Computed values

Task: estimate the r2SCAN+rVV10 result for a free-standing (111) slab of polar orthorhombic (Pca21) Hf0.5Zr0.5O2 with 4 cation layers (polar axis: c, ordering: alternate Hf/Zr planes, supercell: 1×2, O²⁻ transferred from negative to positive face: 1 per 91 Å²) (remark: not checked against measurements; the k-mesh can miss a band edge).
Answer: Eea relative to the bulk conduction-band edge (positively polarised face) 2.77 eV and electron affinity from the bulk CBM at the negative polar surface 2.59 eV

Q: What does r2SCAN+rVV10 give for a free-standing (011) slab of polar orthorhombic (Pca21) ZrO2 with 8 cation layers (polar axis [001], O → N on the + face and O → F on the − face, 1 each per 38 Å²) (remark: not checked against measurements; the k-mesh can miss a band edge)?
A: The Eea relative to the bulk conduction-band edge (positively polarised face) is 2.04 eV and the electron affinity from the bulk CBM at the negative polar surface is 2.07 eV.

Q: What does one-shot HSE06 on r2SCAN+rVV10 orbitals and geometries give for a free-standing (011) film of 8 cation layers cut from monoclinic (P21/c) HfO2 (with 3 HF taken up on each face per 37 Å² cell) (remark: not checked against measurements; sensitive to the arrangement of H; the k-mesh can miss a band edge)?
A: The electron affinity from the bulk CBM, averaged over both surfaces is 2.81 eV.

Task: estimate the r2SCAN+rVV10 result for a freestanding rutile-type TiO2 (P42/mnm) nanosheet with (101) faces and a thickness of 6 cation layers ((2×1) surface cell, 2 extra O in peroxide form per face per 50 Å²) (remark: not checked against measurements; the k-mesh can miss a band edge).
Answer: electron affinity from the bulk CBM, averaged over both surfaces 5.17 eV